{"formula": "RbIBr2", "sg": "P63/mmc", "xc": "SevenNet-l3i5 (machine-learned potential)", "remark": "without LO-TO splitting", "highest zone-center phonon frequency [cm⁻¹]": 183}
{"formula": "TiBiS2", "sg": "P-6m2", "case": "+1.8% shear strain between [11-20] and [0001]", "xc": "PET-OMat-S (machine-learned potential)", "remark": "without LO-TO splitting", "highest zone-center phonon frequency [cm⁻¹]": 373}
{"formula": "Cd₂HgZn₃O₆ (cadmium mercury zinc oxide)", "sg": "P3m1", "case": "same cell size and shape as Mg₂HgZn₃O₆", "xc": "r2SCAN meta-GGA", "remark": "without LO-TO splitting", "highest zone-center phonon frequency [cm⁻¹]": 667}
{"formula": "Fe2Co3Sn", "sg": "P-3m1", "xc": "HSEsol", "remark": "without LO-TO splitting", "highest zone-center phonon frequency [cm⁻¹]": 294}
{"formula": "L21 TiCo₂Ga", "xc": "SevenNet-l3i5 (machine-learned potential)", "remark": "without LO-TO splitting", "highest zone-center phonon frequency [cm⁻¹]": 198}
{"formula": "CdSnS₂ (cadmium tin sulfide)", "sg": "C2/m", "case": "-1.2% (001) biaxial strain", "xc": "CHGNet 0.3.0 (machine-learned potential)", "remark": "without LO-TO splitting", "highest zone-center phonon frequency [cm⁻¹]": 194}
{"formula": "Zr3RuZn2", "sg": "P4/mmm", "xc": "r2SCAN meta-GGA", "remark": "without LO-TO splitting", "highest zone-center phonon frequency [cm⁻¹]": 228}
{"formula": "MnP-type tungsten monophosphide", "case": "-2% (010) biaxial strain", "xc": "r2SCAN meta-GGA", "remark": "without LO-TO splitting", "highest zone-center phonon frequency [cm⁻¹]": 448}
{"formula": "CsH2I", "sg": "Pmmn", "xc": "HSE06+D3", "remark": "without LO-TO splitting", "highest zone-center phonon frequency [cm⁻¹]": 4343}
{"formula": "ordered Cd₀.₅Zn₀.₅GeBi₂", "sg": "I4̄", "xc": "GGA-PBEsol", "remark": "without LO-TO splitting", "highest zone-center phonon frequency [cm⁻¹]": 185}
{"formula": "ErScO₂ (erbium scandium oxide)", "sg": "R3̄m", "xc": "SevenNet-l3i5 (machine-learned potential)", "remark": "without LO-TO splitting", "highest zone-center phonon frequency [cm⁻¹]": 553}
{"formula": "CsKAuBi intermetallic", "sg": "Ama2", "xc": "GGA-PBEsol", "remark": "without LO-TO splitting", "highest zone-center phonon frequency [cm⁻¹]": 151}